Computed values

rev-vdW-DF2 run on Mo(PhEt)2 adsorbed on Mo(110) precovered with 4.6 NH per nm², 1.75 nm² cell, PhEt: ethylbenzene finished: nearest surface Mo distance from adsorbate C = 2.26 Å, maximum C-C bond length within the adsorbate = 1.53 Å, longest Mo-C bond length in the adsorbate = 2.45 Å